Computed values

crystal & space group & theory & result \\
\hline
Sn₅Si₇ & Cm & PET-OMat-S (machine-learned potential) & shear modulus (VRH average) 33.40 GPa; E_VRH 83.54 GPa; Hill-averaged Poisson ratio 0.251; theoretical Vickers hardness (Hv, empirical model) 5.044 GPa; longitudinal sound velocity vl (polycrystalline) 4.913 km/s; polycrystalline shear wave velocity 2.835 km/s \\
SnC₇ & Pmm2 & MACE-MPA-0 (machine-learned potential) & volume 7.6 A^3/atom \\